m-ZrO2, Y–Si defect pair (Y_Zr–Si_Zr), charge 0, spin 1/2, about C1 symmetry, nucleus: Y with 7 O at 2.14 to 2.39 Å, part of the defect, 4.01 Å from the atom with the most spin; DD-PBE0 on HSE06 geometries (remark: a lower, rearranged state exists); spin density integrated over the atom's Voronoi cell 0.000 electrons
wurtzite AlN (P63mc), Si–Sc defect pair (Si_Al–Sc_Al), charge 0, spin 1/2, about C1 symmetry, nucleus: Sc with 4 N at 2.05 to 2.13 Å, part of the defect and with the most spin; PBEsol on HSE06 geometries; spin density integrated over the atom's Voronoi cell 0.284 electrons